DFT results

When F2 on Ir(111) with one fcc-hollow O per four surface Ir atoms in a (2×2) arrangement (coverage 0.98 per nm², reacted: split into 2 × F (on Ir), 1 F-F bond opened) is calculated with r²SCAN+rVV10, the shortest bond from adsorbate F to surface Ir is 1.94 Å.